First-principles data

formula; symmetry; functional; magnetic moment [μB per atom]
Al6CrZr; P4/mmm, No. 123; TASK; 0.32